According to r2SCAN+rVV10, I-42d CuInS2(110) on I-42d ZnSnP2(110) (remark: not checked against measurements) has a VBO (CuInS2 relative to ZnSnP2) of 0.18 eV and a CBO (CuInS2 relative to ZnSnP2) of -0.76 eV. At the r2SCAN+rVV10 with HSE06 band edges level, Cmc21 WP2(010) on R-3m B6As(10-11) (remark: this method failed a lab check: a barrier's change between two metals on one substrate) shows an n-SBH of 1.49 eV and a p-SBH of 1.90 eV. According to r2SCAN+rVV10, Ir (111) on top of SnO2 (100) (remark: this method failed a lab check: a work of adhesion's change between two substrates) has a work of interfacial separation per unit area of 1.62 J/m², a Wad (capped at 2γ_metal) of 1.62 J/m² and a Young contact angle θY of 116 degrees. According to r2SCAN+rVV10 with HSE06 band edges, Pb (111) on top of corundum-type Al2O3 (11−20) has an n-SBH of 2.63 eV. At the r2SCAN+rVV10 with HSE06 band edges level, Fd-3m Si(100) on I4/mcm RbN3(001) shows a VBO (Si relative to RbN3) of 1.82 eV and a CBO (Si relative to RbN3) of -2.62 eV. At the r2SCAN+rVV10 with HSE06 band edges level, Ni (111) on top of LaAlO3 (10−14) shows an n-SBH of 1.53 eV. According to r2SCAN with HSE06 band edges, an YCu5 contact to Si (111) (remark: this method failed its lab check) has an n-SBH of 0.45 eV and a p-SBH of 0.67 eV. At the r2SCAN+rVV10 with HSE06 band edges level, Nb(110) on HfO2(100) (polar orthorhombic hafnia structure) shows an n-SBH of 1.73 eV. According to r2SCAN+rVV10 with HSE06 band edges, a hexagonal Ti2AlC (0001) contact to 6H SiC (0001)B (remark: this method failed a lab check: a barrier's change between two metals on one substrate) has an n-SBH of 0.57 eV and a p-SBH of 2.34 eV. According to r2SCAN+rVV10, rhombohedral YOF (0001) with a hexagonal Cr2AlC (0001) overlayer has a shortest interfacial contact distance of 2.17 Å and an interface dipole potential of 1.65 eV. At the r2SCAN+rVV10 with dielectric-dependent hybrid r2SCAN band edges level, cubic AlP (110) covered by cubic AlAs (110) shows a VBO (AlAs relative to AlP) of 0.70 eV. At the DFT-HSE06 level, Te substituting for Si at the type-B NiSi2(111)/Si(111) interface (1.95×10¹⁴ cm⁻²) (remark: an idealized interface; the same calculation in r2SCAN failed its lab check) shows an energy of the substitutional solute deep inside the Si region, relative to the primary interface site of 1.46 eV, an energy for Si-site substitution in the third atomic layer of Si with respect to the main interfacial site of 1.07 eV, a site energy w.r.t. the main interface site (substituting for Si, 1st NiSi2 atomic layer) of 0.00 eV and an E(Si site, bulk NiSi2) − E(main interface site) of 1.97 eV.